{"formula": "Ta", "sg": "#229", "case": "phosphorus substitutional", "xc": "RPBE", "remark": "not checked against measurements", "formation energy relative to the most stable P site [eV]": 0.00}